{"formula": "bare W(110) surface", "case": "reaction C5H13O2Si* + H2 → C5H14O2Si + H* at a full inhibitor layer of trimethoxy(propyl)silane (bound by Si(nPr)(OMe)3 → SiC5H13O2* + CH2O* + ½ H2; 2.0 per nm²), surface cell area 1.48 nm²", "xc": "optB88-vdW//r²SCAN+rVV10", "remark": "r2SCAN+rVV10 missed its lab check on layers' densities and losses; a higher saddle may lie on the way; the reference surface relaxed to a lower form", "transition-state level, with the zero of energy at the separated reactants [eV]": 0.05, "greatest barrier out of a local minimum on the reaction path [eV]": 0.95}
{"formula": "a-Si3N4 with an areal density of 4.3 per nm² for NH2 and 4.3 per nm² for NH", "case": "reaction N-H* + MoCl5 → N-MoCl4* + HCl at a full inhibitor layer of pivalic acid (bound by tBuCOOH + NH2* → C5H9O2* + NH3; 3.4 per nm²), surface cell area 1.16 nm²", "xc": "r²SCAN+rVV10", "remark": "not checked against measurements; from a constrained structure, not a true saddle; its edge-sharing tetrahedra may be unusually reactive; one patch of a glass that a learned potential made; the slab has a lower form", "transition-state level, with the zero of energy at the separated reactants [eV]": 5.13, "E_a from the adsorbed state [eV]": 5.67, "change in transition-state energy on inhibition, inhibited minus uninhibited, most favourable site on each surface [eV]": 6.13}
{"formula": "amorphous SiO2 surface bearing 4.1 OH groups per nm²", "case": "reaction Mo(CO)6 → Mo(CO)5* + CO at a full inhibitor layer of benzotriazole (bound by benzotriazole + OH* → C6H4N3* + H2O; 2.1 per nm²), surface cell area 1.45 nm²", "xc": "rev-vdW-DF2//r²SCAN+rVV10", "remark": "not checked against measurements; one patch of a glass that a learned potential made; the slab has a lower form", "transition-state level, with the zero of energy at the separated reactants [eV]": 0.86, "E_a from the adsorbed state [eV]": 1.44, "change in transition-state energy on inhibition, inhibited minus uninhibited, most favourable site on each surface [eV]": 0.34, "reaction energy to the adsorbed products, relative to the separated reactants [eV]": 0.48, "energy of the separated products relative to the separated reactants [eV]": 0.68}
{"formula": "amorphous Al2O3 surface bearing 7.2 OH groups per nm²", "case": "reaction W(CO)6 → W(CO)5* + CO at a full inhibitor layer of (dimethylamino)trimethylsilane (bound by SiMe3(NMe2) + H* → SiC3H9* + C2H7N; 2.7 per nm²), surface cell area 1.11 nm²", "xc": "HSE06-D3(BJ)//r²SCAN+rVV10", "remark": "not checked against measurements; one patch of a glass that a learned potential made; the slab has a lower form", "transition-state level, with the zero of energy at the separated reactants [eV]": 2.42, "E_a from the adsorbed state [eV]": 3.15, "change in transition-state energy on inhibition, inhibited minus uninhibited, most favourable site on each surface [eV]": 1.95, "reaction energy to the adsorbed products, relative to the separated reactants [eV]": 2.13, "energy of the separated products relative to the separated reactants [eV]": 1.31}
{"formula": "bare Mo(110) surface", "case": "reaction Ru(EtCp)2 → C14H17Ru* + H* (by C-H scission; Ru(EtCp)2 = bis(ethylcyclopentadienyl)ruthenium) at a full inhibitor layer of 3-hexyne (bound by hexyne → C6H9* + ½ H2; 3.3 per nm²), surface cell area 1.54 nm²", "xc": "rev-vdW-DF2//r²SCAN+rVV10", "remark": "not checked against measurements; an unconfirmed saddle; the inhibitors move aside, over an unknown barrier", "transition-state level, with the zero of energy at the separated reactants [eV]": 1.48, "E_a from the adsorbed state [eV]": 2.18, "change in transition-state energy on inhibition, inhibited minus uninhibited, most favourable site on each surface [eV]": 4.18}
{"formula": "bare Ru(0001) surface", "case": "reaction [C4H9S]* + Hf(MeCp)2Me(OMe) → Me* + [C4H9S]Hf(MeCp)2(OMe) (Hf(MeCp)2Me(OMe) = methoxo(methyl)bis(methylcyclopentadienyl)hafnium) at a full inhibitor layer of butanethiol (bound by BuSH → C4H9S* + ½ H2; 5.7 per nm²), surface cell area 1.57 nm²", "xc": "rev-vdW-DF2//r²SCAN+rVV10", "remark": "not checked against measurements; an inhibitor lifts off the surface, over an unknown barrier; from a constrained structure, not a true saddle", "transition-state level, with the zero of energy at the separated reactants [eV]": 6.64, "E_a from the adsorbed state [eV]": 7.17}
{"formula": "pristine (100) surface of TiN", "case": "reaction MoF6 → MoF6* (between the inhibitors) at a full inhibitor layer of butanal (bound by butanal → C4H7O* + ½ H2; 5.6 per nm²), surface cell area 1.78 nm²", "xc": "r²SCAN+rVV10", "remark": "not checked against measurements; the top may be a constrained point on the way into the layer", "transition-state level, with the zero of energy at the separated reactants [eV]": -0.70}
{"formula": "B/P co-doped amorphous silica (3 B and 2 P per 14 Si, Si28B6P4O75 supercell)", "case": "reaction P=O + NH3 → P(NH2)-OH of one molecule with one P=O bond, at one 1.46 Å bond picked for a low product, with the attacked P bonded to 4 O, and the double bond's O to 1 P", "xc": "rev-vdW-DF2 on r²SCAN+rVV10 geometries", "remark": "barely checked against measurements; the glass is a bond-switching model; probably about 0.2 eV too low, to judge by coupled cluster on molecules", "ΔE‡ (relative to the separated gas molecule and glass) [eV]": 2.01}
{"formula": "hydrogen-free a-SiOC containing 9 at.% carbon (Si42C10O64 cell)", "case": "reaction Si-C + H2 → Si-H + H-C of one molecule with one Si-C bond, lowest of all such bonds tested", "xc": "rev-vdW-DF2 on r²SCAN+rVV10 geometries", "remark": "barely checked against measurements; the glass is a bond-switching model; probably about 0.2 eV too low, to judge by coupled cluster on molecules", "ΔE‡ (relative to the separated gas molecule and glass) [eV]": 1.49}
{"formula": "amorphous HfO2 surface bearing 6.7 OH groups per nm²", "case": "reaction O-H* + HfCl4 → O-HfCl3* + HCl at a full inhibitor layer of acetic acid (bound by AcOH + OH* → C2H3O2* + H2O; 6.7 per nm²), less one molecule per cell,, surface cell area 1.19 nm²", "xc": "rev-vdW-DF2//r²SCAN+rVV10", "remark": "not checked against measurements; from a constrained structure, not a true saddle; one patch of a glass that a learned potential made", "transition-state level, with the zero of energy at the separated reactants [eV]": 0.33, "E_a from the adsorbed state [eV]": 1.72, "change in transition-state energy on inhibition, inhibited minus uninhibited, most favourable site on each surface [eV]": 1.65}
{"formula": "a-Si2N2O surface with 1.7 NH2 nm⁻², 3.4 OH nm⁻² and 3.4 NH nm⁻²", "case": "reaction N-H* + Hf(NMe2)4 → N-Hf(NMe2)3* + HNMe2 (Hf(NMe2)4 = tetrakis(dimethylamido)hafnium), surface cell area 1.18 nm²", "xc": "ωB97M-V//r²SCAN+rVV10", "remark": "r2SCAN+rVV10 missed its lab check on barriers; its edge-sharing tetrahedra may be unusually reactive; one patch of a glass that a learned potential made; the saddle may be that of another motion; the slab has a lower form", "transition-state level, with the zero of energy at the separated reactants [eV]": -1.07}
{"formula": "amorphous-phase Hf2Si2O5N2", "case": "reaction Si-N + HF → Si-F + H-N of one molecule with one Si-N bond, one representative scissile bond of 1.7 Å making angles of 122° and 123° at N, first shells: 2 O and 2 N around the attacked Si, 3 Si around the leaving N", "xc": "r²SCAN+rVV10", "remark": "barely checked against measurements; a learned potential made the glass; probably about 0.2 eV too low, to judge by coupled cluster on molecules; the search is unsure in glasses with a metal; the attacked bond doesn't fully break; a higher saddle may lie on the way", "ΔE‡ (relative to the separated gas molecule and glass) [eV]": 0.89}